Simulation summary

Rh$_{2}$CoGe (rhodium cobalt germanide) (I4/mmm, tetragonal) by AM05 (remark: doubtful: it includes the strain energy of another functional's geometry) → formation energy -0.28 eV/atom
TaRuFeAl intermetallic (F$\bar{4}$3m, cubic) by HSE06 → formation energy -0.52 eV/atom
Nb$_{2}$W$_{3}$ intermetallic (R$\bar{3}$m, rhombohedral) by PET-OMAD-S (machine-learned potential) → formation energy -0.04 eV/atom
MgAg$_{2}$SnS$_{4}$ (magnesium silver tin sulfide) (I222, orthorhombic) by HSE06 → formation energy -0.59 eV/atom